Calculated properties

[ωB97X-D3(BJ)] gaseous PH(iPr)⁺, singlet, rearranged, cation of: hydrido(isopropyl)phosphorus: shortest P–H distance = 1.415 Å, shortest P–C distance = 1.817 Å